Relaxed structures from a DFT study of Al(CH3CH(CH2)CH3)F2 adsorbed on Al-terminated Ni2Al3(10-11)

They can include metastable forms and reference structures, such as a clean host or a free molecule. Learned potentials proposed many of the starting structures, and made any amorphous part.

A slab (Al61C4F2H9Ni30), relaxed in rev-vdW-DF2 with the first 50 atoms held:
106
Lattice="11.7163 0 0 -5.5533 10.3166 0 0 0 27.5" pbc="T T F"
Al 5.361 1.13 6
Al 1.908 3.193 6
Al -1.546 5.256 6
Al 6.716 7.32 6
Al 3.262 9.383 6
Al 2.685 0.572 6.108
Al 8.154 1.882 6.054
Al -0.769 2.635 6.108
Al 4.7 3.946 6.054
Al 7.493 4.698 6.108
Al 1.246 6.009 6.054
Al 4.039 6.762 6.108
Al -2.208 8.072 6.054
Al 0.585 8.825 6.108
Al 6.055 10.136 6.054
Ni 9.837 0.777 7.418
Ni 6.383 2.841 7.418
Ni 2.929 4.904 7.418
Ni -0.524 6.967 7.418
Ni -3.978 9.031 7.418
Ni 7.162 0.221 7.528
Ni 3.708 2.284 7.528
Ni 0.254 4.348 7.528
Ni -3.2 6.411 7.528
Ni 5.063 8.474 7.528
Al 2.598 0.427 8.839
Al -0.856 2.49 8.839
Al 7.407 4.553 8.839
Al 3.953 6.617 8.839
Al 0.499 8.68 8.839
Al 5.391 1.179 8.892
Al 8.184 1.932 8.946
Al 1.937 3.243 8.892
Al 4.73 3.995 8.946
Al -1.517 5.306 8.892
Al 1.276 6.059 8.946
Al 6.746 7.369 8.892
Al -2.178 8.122 8.946
Al 3.292 9.433 8.892
Al 6.085 10.185 8.946
Ni 7.074 0.074 10.257
Ni 3.62 2.138 10.257
Ni 0.166 4.201 10.257
Ni -3.287 6.264 10.257
Ni 4.975 8.328 10.257
Ni 0.945 1.582 10.366
Ni 9.207 3.645 10.366
Ni 5.753 5.708 10.366
Ni 2.299 7.771 10.366
Ni -1.155 9.835 10.366
Al 8.102 1.806 11.646
Al 4.652 3.855 11.625
Al 6.003 10.047 11.638
Al 2.608 0.436 11.699
Al -0.842 2.516 11.716
Al 7.434 4.593 11.737
Al 1.188 5.925 11.65
Al 3.97 6.644 11.705
Al 6.772 7.42 11.744
Al -2.257 7.978 11.672
Al 0.503 8.687 11.715
Al 5.413 1.212 11.775
Al 1.962 3.282 11.766
Al -1.49 5.35 11.782
Al 3.312 9.476 11.761
Ni 0.838 1.397 13.168
Ni 9.109 3.478 13.233
Ni 2.976 4.988 13.248
Ni 5.634 5.51 13.152
Ni 2.214 7.601 13.167
Ni -1.255 9.669 13.199
Ni 9.884 0.842 13.254
Ni 6.423 2.912 13.26
Ni -0.508 7.044 13.331
Ni -3.909 9.108 13.272
Al 2.729 0.691 14.443
Al 8.001 1.608 14.425
Al 4.505 3.649 14.395
Al 1.142 5.818 14.435
Al 6.703 7.28 14.413
Al 5.916 9.863 14.414
Al 5.366 1.103 14.487
Al -0.747 2.617 14.475
Al 1.823 3.221 14.469
Al 7.462 4.712 14.511
Al -1.47 5.185 14.541
Al 4.091 6.799 14.466
Al 0.647 8.88 14.464
Al 3.28 9.343 14.464
Al -2.298 7.964 14.562
F -1.718 5.291 16.443
F -2.505 7.759 16.414
Al 8.379 6.109 16.645
H 5.622 4.816 17.035
H 7.727 3.378 17.467
C 5.478 4.863 18.131
H 4.83 4.019 18.418
H 4.942 5.799 18.351
C 7.712 6.014 18.496
C 7.542 3.482 18.553
H 7.174 6.954 18.718
H 6.939 2.617 18.866
C 6.828 4.804 18.851
H 8.517 3.425 19.063
H -3.103 6.023 19.14
H 6.62 4.831 19.938

A slab (Al61C4F2H9Ni30), relaxed in rev-vdW-DF2 with the first 50 atoms held:
106
Lattice="11.7163 0 0 -5.5533 10.3166 0 0 0 27.5" pbc="T T F"
Al 5.361 1.13 6
Al 1.908 3.193 6
Al -1.546 5.256 6
Al 6.716 7.32 6
Al 3.262 9.383 6
Al 2.685 0.572 6.107
Al 8.154 1.882 6.054
Al -0.769 2.635 6.107
Al 4.7 3.946 6.054
Al 7.493 4.698 6.107
Al 1.246 6.009 6.054
Al 4.039 6.762 6.107
Al -2.208 8.072 6.054
Al 0.585 8.825 6.107
Al 6.055 10.136 6.054
Ni 9.837 0.777 7.418
Ni 6.383 2.841 7.418
Ni 2.929 4.904 7.418
Ni -0.524 6.967 7.418
Ni -3.978 9.031 7.418
Ni 7.162 0.221 7.528
Ni 3.708 2.284 7.528
Ni 0.254 4.348 7.528
Ni -3.2 6.411 7.528
Ni 5.063 8.474 7.528
Al 2.598 0.427 8.839
Al -0.856 2.49 8.839
Al 7.407 4.553 8.839
Al 3.953 6.617 8.839
Al 0.499 8.68 8.839
Al 5.391 1.179 8.892
Al 8.184 1.932 8.946
Al 1.937 3.243 8.892
Al 4.73 3.995 8.946
Al -1.517 5.306 8.892
Al 1.276 6.059 8.946
Al 6.746 7.369 8.892
Al -2.178 8.122 8.946
Al 3.292 9.433 8.892
Al 6.085 10.185 8.946
Ni 7.074 0.074 10.257
Ni 3.62 2.138 10.257
Ni 0.166 4.201 10.257
Ni -3.287 6.264 10.257
Ni 4.975 8.328 10.257
Ni 0.945 1.582 10.366
Ni 9.207 3.645 10.366
Ni 5.753 5.708 10.366
Ni 2.299 7.771 10.366
Ni -1.155 9.835 10.366
Al 1.214 5.924 11.643
Al -2.258 7.987 11.632
Al 5.995 10.067 11.644
Al 2.617 0.46 11.715
Al 5.426 1.238 11.708
Al 8.092 1.794 11.687
Al -0.846 2.512 11.72
Al 4.653 3.849 11.686
Al 7.428 4.589 11.749
Al 3.968 6.636 11.72
Al 0.519 8.713 11.716
Al 1.962 3.29 11.773
Al -1.477 5.344 11.754
Al 6.761 7.424 11.752
Al 3.322 9.476 11.774
Ni 0.843 1.399 13.195
Ni 6.433 2.921 13.24
Ni 9.112 3.47 13.185
Ni 5.644 5.542 13.187
Ni 2.186 7.596 13.194
Ni -1.281 9.622 13.181
Ni 9.835 0.898 13.332
Ni 3.036 4.959 13.33
Ni -0.45 7.047 13.252
Ni -3.942 9.136 13.252
Al 5.353 1.105 14.336
Al -1.515 5.231 14.443
Al 1.109 5.712 14.407
Al 6.679 7.337 14.436
Al -2.406 7.74 14.382
Al 5.857 9.874 14.408
Al 2.731 0.602 14.482
Al -0.692 2.717 14.465
Al 1.992 3.131 14.466
Al 7.565 4.819 14.54
Al 4.074 6.87 14.464
Al 0.588 8.873 14.485
Al 3.164 9.43 14.468
Al 4.687 3.77 14.647
Al 8.01 1.794 14.655
F 7.741 2.187 16.474
F 5.157 3.712 16.458
Al 6.997 3.874 16.823
H 5.746 6.359 17.595
H -3.393 6.458 17.657
C 5.743 6.295 18.7
C 7.127 4.166 18.769
C -3.462 6.439 18.76
H 4.85 5.721 18.996
H 8.072 3.725 19.133
H -2.53 5.995 19.143
H 5.633 7.322 19.082
H -3.512 7.482 19.11
H 6.316 3.578 19.238
C 7.029 5.639 19.211
H 7 5.672 20.318

A slab (Al61C4F2H9Ni30), relaxed in rev-vdW-DF2 with the first 50 atoms held:
106
Lattice="11.7163 0 0 -5.5533 10.3166 0 0 0 27.5" pbc="T T F"
Al 5.361 1.13 6
Al 1.908 3.193 6
Al -1.546 5.256 6
Al 6.716 7.32 6
Al 3.262 9.383 6
Al 2.685 0.572 6.107
Al 8.154 1.882 6.054
Al -0.769 2.635 6.107
Al 4.7 3.946 6.054
Al 7.493 4.698 6.107
Al 1.246 6.009 6.054
Al 4.039 6.762 6.107
Al -2.208 8.072 6.054
Al 0.585 8.825 6.107
Al 6.055 10.136 6.054
Ni 9.837 0.777 7.418
Ni 6.383 2.841 7.418
Ni 2.929 4.904 7.418
Ni -0.524 6.967 7.418
Ni -3.978 9.031 7.418
Ni 7.162 0.221 7.528
Ni 3.708 2.284 7.528
Ni 0.254 4.348 7.528
Ni -3.2 6.411 7.528
Ni 5.063 8.474 7.528
Al 2.598 0.427 8.839
Al -0.856 2.49 8.839
Al 7.407 4.553 8.839
Al 3.953 6.617 8.839
Al 0.499 8.68 8.839
Al 5.391 1.179 8.892
Al 8.184 1.932 8.946
Al 1.937 3.243 8.892
Al 4.73 3.995 8.946
Al -1.517 5.306 8.892
Al 1.276 6.059 8.946
Al 6.746 7.369 8.892
Al -2.178 8.122 8.946
Al 3.292 9.433 8.892
Al 6.085 10.185 8.946
Ni 7.074 0.074 10.257
Ni 3.62 2.138 10.257
Ni 0.166 4.201 10.257
Ni -3.287 6.264 10.257
Ni 4.975 8.328 10.257
Ni 0.945 1.582 10.366
Ni 9.207 3.645 10.366
Ni 5.753 5.708 10.366
Ni 2.299 7.771 10.366
Ni -1.155 9.835 10.366
Al 4.677 3.861 11.646
Al 1.211 5.917 11.646
Al -2.269 8.005 11.643
Al 5.995 10.071 11.648
Al 2.603 0.456 11.719
Al 8.101 1.788 11.659
Al 7.42 4.58 11.733
Al -1.484 5.377 11.699
Al 3.985 6.635 11.716
Al 0.516 8.714 11.705
Al 3.325 9.473 11.744
Al 5.411 1.223 11.764
Al -0.822 2.559 11.788
Al 1.99 3.28 11.753
Al 6.759 7.424 11.766
Ni 9.861 0.854 13.248
Ni 0.813 1.414 13.247
Ni 9.075 3.453 13.162
Ni 2.999 4.986 13.246
Ni -0.45 7.074 13.23
Ni 2.201 7.583 13.18
Ni -1.281 9.636 13.211
Ni 6.453 2.903 13.291
Ni 5.666 5.497 13.271
Ni -3.929 9.121 13.271
Al -1.45 5.196 14.33
Al 1.815 3.232 14.439
Al 4.506 3.617 14.402
Al 1.126 5.786 14.437
Al -2.381 7.727 14.406
Al 3.267 9.344 14.419
Al 5.885 9.873 14.426
Al 2.725 0.675 14.46
Al 5.35 1.093 14.451
Al 7.999 1.589 14.547
Al 4.083 6.815 14.471
Al 6.716 7.302 14.459
Al 0.646 8.909 14.455
Al 7.567 4.712 14.566
Al -0.833 2.599 14.681
F 8.206 1.817 16.391
F 7.991 4.361 16.359
Al 9.383 3.175 16.779
H 0.544 3.566 17.655
H -0.493 1.196 17.826
C 9.662 3.37 18.721
C 0.469 3.632 18.755
C -0.556 1.335 18.922
H -2.156 4.439 18.98
H 0.369 4.696 19.019
H 8.811 2.859 19.21
H 1.417 3.263 19.176
H 10.309 0.738 19.286
C -0.724 2.818 19.266
H 0.365 0.919 19.359
H -0.734 2.904 20.37

A slab (Al61C4F2H9Ni30), relaxed in rev-vdW-DF2 with the first 50 atoms held:
106
Lattice="11.7163 0 0 -5.5533 10.3166 0 0 0 27.5" pbc="T T F"
Al 5.361 1.13 6
Al 1.908 3.193 6
Al -1.546 5.256 6
Al 6.716 7.32 6
Al 3.262 9.383 6
Al 2.685 0.572 6.107
Al 8.154 1.882 6.054
Al -0.769 2.635 6.107
Al 4.7 3.946 6.054
Al 7.493 4.698 6.107
Al 1.246 6.009 6.054
Al 4.039 6.762 6.107
Al -2.208 8.072 6.054
Al 0.585 8.825 6.107
Al 6.055 10.136 6.054
Ni 9.837 0.777 7.418
Ni 6.383 2.841 7.418
Ni 2.929 4.904 7.418
Ni -0.524 6.967 7.418
Ni -3.978 9.031 7.418
Ni 7.162 0.221 7.528
Ni 3.708 2.284 7.528
Ni 0.254 4.348 7.528
Ni -3.2 6.411 7.528
Ni 5.063 8.474 7.528
Al 2.598 0.427 8.839
Al -0.856 2.49 8.839
Al 7.407 4.553 8.839
Al 3.953 6.617 8.839
Al 0.499 8.68 8.839
Al 5.391 1.179 8.892
Al 8.184 1.932 8.946
Al 1.937 3.243 8.892
Al 4.73 3.995 8.946
Al -1.517 5.306 8.892
Al 1.276 6.059 8.946
Al 6.746 7.369 8.892
Al -2.178 8.122 8.946
Al 3.292 9.433 8.892
Al 6.085 10.185 8.946
Ni 7.074 0.074 10.257
Ni 3.62 2.138 10.257
Ni 0.166 4.201 10.257
Ni -3.287 6.264 10.257
Ni 4.975 8.328 10.257
Ni 0.945 1.582 10.366
Ni 9.207 3.645 10.366
Ni 5.753 5.708 10.366
Ni 2.299 7.771 10.366
Ni -1.155 9.835 10.366
Al 8.094 1.814 11.644
Al -2.241 7.987 11.643
Al 6.005 10.051 11.63
Al 2.619 0.46 11.716
Al -0.838 2.523 11.715
Al 1.972 3.302 11.708
Al 4.638 3.857 11.688
Al 7.416 4.576 11.722
Al 1.199 5.913 11.685
Al 3.973 6.652 11.748
Al 0.513 8.699 11.719
Al 5.421 1.223 11.775
Al -1.493 5.353 11.773
Al 6.785 7.408 11.754
Al 3.308 9.487 11.751
Ni 0.818 1.369 13.181
Ni 9.104 3.462 13.195
Ni 2.98 4.984 13.241
Ni 5.657 5.535 13.187
Ni 2.189 7.606 13.187
Ni -1.269 9.66 13.193
Ni 9.873 0.884 13.252
Ni 6.378 2.962 13.334
Ni -0.419 7.023 13.329
Ni -3.905 9.11 13.251
Al 1.904 3.165 14.336
Al 7.955 1.621 14.408
Al 6.748 7.294 14.443
Al -2.344 7.778 14.408
Al 3.222 9.403 14.436
Al 5.854 9.802 14.377
Al 2.685 0.617 14.485
Al 5.26 1.179 14.469
Al -0.721 2.67 14.479
Al 7.569 4.779 14.466
Al -1.467 5.197 14.467
Al 4.111 6.888 14.538
Al 0.618 8.936 14.461
Al 1.228 5.828 14.641
Al 4.556 3.863 14.661
F 4.28 4.261 16.484
F 1.695 5.766 16.454
Al 3.529 5.946 16.818
H 2.084 8.33 17.474
H 4.358 8.398 18.475
C 2.216 8.434 18.566
C 3.678 6.362 18.733
H 2.122 9.505 18.804
C 3.561 7.87 19.036
H 4.644 5.978 19.11
H 1.38 7.903 19.052
H 2.894 5.814 19.291
C 3.77 8.164 20.525
H 3.724 9.244 20.734
H 4.745 7.79 20.871
H 2.989 7.67 21.127

A slab (Al61C4F2H9Ni30), relaxed in rev-vdW-DF2 with the first 50 atoms held:
106
Lattice="11.7163 0 0 -5.5533 10.3166 0 0 0 27.5" pbc="T T F"
Al 5.361 1.13 6
Al 1.908 3.193 6
Al -1.546 5.256 6
Al 6.716 7.32 6
Al 3.262 9.383 6
Al 2.685 0.572 6.107
Al 8.154 1.882 6.054
Al -0.769 2.635 6.107
Al 4.7 3.946 6.054
Al 7.493 4.698 6.107
Al 1.246 6.009 6.054
Al 4.039 6.762 6.107
Al -2.208 8.072 6.054
Al 0.585 8.825 6.107
Al 6.055 10.136 6.054
Ni 9.837 0.777 7.418
Ni 6.383 2.841 7.418
Ni 2.929 4.904 7.418
Ni -0.524 6.967 7.418
Ni -3.978 9.031 7.418
Ni 7.162 0.221 7.528
Ni 3.708 2.284 7.528
Ni 0.254 4.348 7.528
Ni -3.2 6.411 7.528
Ni 5.063 8.474 7.528
Al 2.598 0.427 8.839
Al -0.856 2.49 8.839
Al 7.407 4.553 8.839
Al 3.953 6.617 8.839
Al 0.499 8.68 8.839
Al 5.391 1.179 8.892
Al 8.184 1.932 8.946
Al 1.937 3.243 8.892
Al 4.73 3.995 8.946
Al -1.517 5.306 8.892
Al 1.276 6.059 8.946
Al 6.746 7.369 8.892
Al -2.178 8.122 8.946
Al 3.292 9.433 8.892
Al 6.085 10.185 8.946
Ni 7.074 0.074 10.257
Ni 3.62 2.138 10.257
Ni 0.166 4.201 10.257
Ni -3.287 6.264 10.257
Ni 4.975 8.328 10.257
Ni 0.945 1.582 10.366
Ni 9.207 3.645 10.366
Ni 5.753 5.708 10.366
Ni 2.299 7.771 10.366
Ni -1.155 9.835 10.366
Al 8.097 1.798 11.649
Al 1.193 5.924 11.637
Al -2.26 7.997 11.648
Al 6.008 10.044 11.626
Al -0.838 2.515 11.703
Al 1.963 3.3 11.731
Al 4.653 3.851 11.672
Al 7.411 4.561 11.715
Al 3.963 6.626 11.699
Al 0.511 8.706 11.715
Al 2.631 0.475 11.752
Al 5.42 1.223 11.78
Al -1.497 5.348 11.764
Al 6.768 7.402 11.772
Al 3.317 9.472 11.766
Ni 9.886 0.862 13.249
Ni 0.827 1.38 13.158
Ni 9.121 3.475 13.166
Ni 5.652 5.54 13.201
Ni 2.192 7.585 13.17
Ni -1.255 9.669 13.235
Ni 6.401 2.917 13.328
Ni 3 4.982 13.269
Ni -0.479 7.033 13.256
Ni -3.939 9.101 13.259
Al 8.048 1.687 14.432
Al 1.911 3.144 14.388
Al 1.102 5.723 14.408
Al 4.082 6.878 14.444
Al -2.359 7.805 14.43
Al 5.863 9.842 14.401
Al 5.433 1.061 14.537
Al -0.712 2.685 14.454
Al 7.552 4.75 14.466
Al -1.536 5.221 14.47
Al 6.721 7.291 14.48
Al 0.61 8.81 14.47
Al 3.182 9.409 14.469
Al 2.642 0.567 14.554
Al 4.606 3.829 14.562
F 5.214 1.161 16.443
F 4.394 3.619 16.407
Al 3.588 1.953 16.678
H 0.611 1.376 17.173
H 1.361 3.833 17.463
C 0.568 1.292 18.275
H 0.762 0.24 18.536
H -0.46 1.537 18.585
C 3.031 1.839 18.564
C 1.297 3.687 18.558
H 3.227 0.798 18.882
C 1.588 2.23 18.926
H 0.284 3.987 18.866
H 2.018 4.373 19.029
H 3.744 2.467 19.132
H 1.468 2.135 20.023
